Calculations on AlGe14VO32 (No. 65) with r2SCAN+rVV10 yield a mass per unit volume of 6.01 g/cc, a decomposition energy (negative if stable) of 9 meV atom⁻¹ and an atomisation energy per atom of 5.28 eV atom⁻¹.
Calculations on PaAu2Al (Fm-3m) with r2SCAN yield a mass per unit volume of 13.34 g/cc, a decomposition energy (negative if stable) of 115 meV atom⁻¹, an atomisation energy per atom of 4.65 eV atom⁻¹ and a total DOS at the Fermi energy of 0.54 per eV per atom.
Calculations on Ba2As2O7 (No. 62) with r2SCAN yield a mass per unit volume of 4.51 g/cc, a decomposition energy (negative if stable) of 7 meV atom⁻¹ and an atomisation energy per atom of 4.97 eV atom⁻¹.
With r2SCAN, we obtain for Ag2ZnI4 (No. 82) a mass per unit volume of 5.21 g/cc, a decomposition energy (negative if stable) of -1 meV atom⁻¹ and an atomisation energy per atom of 2.23 eV atom⁻¹.
With r2SCAN+rVV10, we obtain for delta-NiIn (Pm-3m) a mass per unit volume of 9.66 g/cc, a decomposition energy (negative if stable) of 85 meV atom⁻¹, an atomisation energy per atom of 3.91 eV atom⁻¹ and a total DOS at the Fermi energy of 0.42 per eV per atom.
Calculations on BaPd2Ga2 (No. 15) with r2SCAN yield a mass per unit volume of 7.23 g/cc, a decomposition energy (negative if stable) of 20 meV atom⁻¹, an atomisation energy per atom of 3.90 eV atom⁻¹ and a total DOS at the Fermi energy of 0.39 per eV per atom.
Experiment gives Cs2S2 (Immm) a density of 3.83 g/cm³. With r2SCAN+rVV10, we obtain for Cs2S2 (No. 71) a mass per unit volume of 3.30 g/cc, a decomposition energy (negative if stable) of 12 meV atom⁻¹ and an atomisation energy per atom of 3.08 eV atom⁻¹.
With r2SCAN+rVV10, we obtain for ThIr3Si2 (No. 191) a mass per unit volume of 14.51 g/cc, a decomposition energy (negative if stable) of 52 meV atom⁻¹, an atomisation energy per atom of 7.45 eV atom⁻¹ and a total DOS at the Fermi energy of 0.31 per eV per atom.
Calculations on Ca2PCl (No. 166) with r2SCAN+rVV10 yield a mass per unit volume of 2.43 g/cc, a decomposition energy (negative if stable) of 17 meV atom⁻¹ and an atomisation energy per atom of 4.28 eV atom⁻¹.
Calculations on CaMg2S3 (No. 164) with r2SCAN+rVV10 yield a mass per unit volume of 2.67 g/cc, a decomposition energy (negative if stable) of 27 meV atom⁻¹ and an atomisation energy per atom of 4.45 eV atom⁻¹.
When TiSe2 (hexagonal, P-3m1) is measured, the density is 5.26 g/cm³. With rev-vdW-DF2, we obtain for TiSe2 (No. 186) a mass per unit volume of 5.20 g/cc, a decomposition energy (negative if stable) of 9 meV atom⁻¹ and a total DOS at the Fermi energy of 0.33 per eV per atom.
With r2SCAN, we obtain for K2CdO2 (No. 139) a mass per unit volume of 3.49 g/cc, a decomposition energy (negative if stable) of 54 meV atom⁻¹ and an atomisation energy per atom of 2.93 eV atom⁻¹.
Calculations on SrPr3Ni4 (No. 11) with r2SCAN yield a mass per unit volume of 6.65 g/cc, a decomposition energy (negative if stable) of 55 meV atom⁻¹ and a total DOS at the Fermi energy of 0.76 per eV per atom.
Calculations on LiBa2ScSi2 (P-4m2) with r2SCAN+rVV10 yield a mass per unit volume of 3.81 g/cc, a decomposition energy (negative if stable) of -5 meV atom⁻¹, an atomisation energy per atom of 3.86 eV atom⁻¹ and a total DOS at the Fermi energy of 0.04 per eV per atom.
When VN (Fm-3m) is measured, the density is 6.13 g/cm³ (298 K) and the cohesive energy is 6.24 eV per atom (NaCl type). With r2SCAN+rVV10, we obtain for rock salt VN (No. 225) a mass per unit volume of 6.09 g/cc, a decomposition energy (negative if stable) of 141 meV atom⁻¹, an atomisation energy per atom of 6.16 eV atom⁻¹ and a total DOS at the Fermi energy of 0.79 per eV per atom.
With r2SCAN+rVV10, we obtain for NaNiSi (No. 129) a mass per unit volume of 3.50 g/cc, a decomposition energy (negative if stable) of 102 meV atom⁻¹, an atomisation energy per atom of 3.84 eV atom⁻¹ and a total DOS at the Fermi energy of 0.32 per eV per atom.
Calculations on Gd3O4F (I-4m2) with r2SCAN yield a mass per unit volume of 7.15 g/cc, a decomposition energy (negative if stable) of 193 meV atom⁻¹ and an atomisation energy per atom of 6.71 eV atom⁻¹.
With r2SCAN, we obtain for W2MoReC4 (No. 25) a mass per unit volume of 14.12 g/cc, a decomposition energy (negative if stable) of 15 meV atom⁻¹, an atomisation energy per atom of 7.55 eV atom⁻¹ and a total DOS at the Fermi energy of 0.16 per eV per atom.
With r2SCAN, we obtain for CuTaF6 (No. 149) a mass per unit volume of 5.45 g/cc, a decomposition energy (negative if stable) of 60 meV atom⁻¹ and an atomisation energy per atom of 5.04 eV atom⁻¹.
In experiments on ErAl2 (Fd-3m), the density is 6.203 g/cm³ (X-ray density). With r2SCAN, we obtain for ErAl2 (No. 191) a mass per unit volume of 6.05 g/cc, a decomposition energy (negative if stable) of 41 meV atom⁻¹ and a total DOS at the Fermi energy of 0.35 per eV per atom.
Calculations on colquiriite-type LiCaGaF6 with r2SCAN yield a mass per unit volume of 3.53 g/cc, a decomposition energy (negative if stable) of -20 meV atom⁻¹ and an atomisation energy per atom of 4.75 eV atom⁻¹.
With r2SCAN, we obtain for ZrGeO4 (No. 141) a mass per unit volume of 5.35 g/cc, a decomposition energy (negative if stable) of 20 meV atom⁻¹ and an atomisation energy per atom of 6.27 eV atom⁻¹.
With r2SCAN, we obtain for Ba2CdAs2 (No. 59) a mass per unit volume of 5.42 g/cc, a decomposition energy (negative if stable) of 34 meV atom⁻¹ and an atomisation energy per atom of 3.30 eV atom⁻¹.
With r2SCAN+rVV10, we obtain for LiZnAsO4 (R3) a mass per unit volume of 3.99 g/cc, a decomposition energy (negative if stable) of -18 meV atom⁻¹ and an atomisation energy per atom of 4.33 eV atom⁻¹.
Calculations on ThPd2GeSi (I4mm) with r2SCAN+rVV10 yield a mass per unit volume of 9.96 g/cc, an atomisation energy per atom of 5.76 eV atom⁻¹ and a total DOS at the Fermi energy of 0.426 per eV per atom.
With r2SCAN, we obtain for SrPtP (P21/c) a mass per unit volume of 7.47 g/cc, an atomisation energy per atom of 4.81 eV atom⁻¹ and a total DOS at the Fermi energy of 0.058 per eV per atom.
Calculations on Pd4PbBi2P (Imm2) with r2SCAN yield a mass per unit volume of 10.93 g/cc, a decomposition energy (negative if stable) of 29 meV atom⁻¹, an atomisation energy per atom of 3.72 eV atom⁻¹ and a total DOS at the Fermi energy of 0.38 per eV per atom.
Calculations on Cs2Cd2O3 (P21/m) with r2SCAN+rVV10 yield a mass per unit volume of 5.95 g/cc, a decomposition energy (negative if stable) of 13 meV atom⁻¹ and an atomisation energy per atom of 3.12 eV atom⁻¹.
With PBEsol, we obtain for Ge9As (No. 156) a mass per unit volume of 5.40 g/cc and a total DOS at the Fermi energy of 0.19 per eV per atom.
With r2SCAN, we obtain for Ba3NiCu2 (No. 12) a mass per unit volume of 4.73 g/cc and an atomisation energy per atom of 3.10 eV atom⁻¹.
Calculations on ZnSbAsO6 (P312) with r2SCAN yield a mass per unit volume of 6.12 g/cc, a decomposition energy (negative if stable) of 60 meV atom⁻¹ and an atomisation energy per atom of 4.11 eV atom⁻¹.
Calculations on chalcopyrite InGaP2 (I-42d) with r2SCAN+rVV10 yield a mass per unit volume of 4.53 g/cc, a decomposition energy (negative if stable) of 11 meV atom⁻¹ and an atomisation energy per atom of 3.62 eV atom⁻¹.